Computed values

Calculations on orthorhombic BaGeO₃ with r²SCAN yield a donor level depth EC − ED (hydrogenic model) of 81.0 meV, an aB* of a hydrogen-like donor of 8.7 Å and a static dielectric constant for point-charge screening of 11.0.

Calculations on La8Ge5Se in I-4 with r²SCAN yield a volume of 29.2 Å^3/atom.